Calculated properties

SevenNet-l3i5 (machine-learned potential) run on TiNbZrN3 [#164] (remark: without LO-TO splitting) finished: ω_max(Γ) = 739 cm^-1
HSE run on SnZnCu2Se3Te [#8], +1.2% (001) biaxial strain finished: E_strained − E_unstrained = 1.539 meV atom⁻¹, average of the two in-plane principal stresses (tension taken as positive) = 0.820 GPa
HSE run on NiCoHfSi3 [#160], under an applied pressure of 4 GPa finished: near-Fermi-level density of states (DOS, window half-width ≈ 0.2 eV) = 0.256 states/eV per atom
rVV10 run on Sn2SeS3 [#166] finished: largest normal-mode wavenumber at the simulation cell's Brillouin-zone center = 301.4 cm^-1, mixing energy relative to SnSe2 and SnS2 in the R-3m structure = 4.746 meV atom⁻¹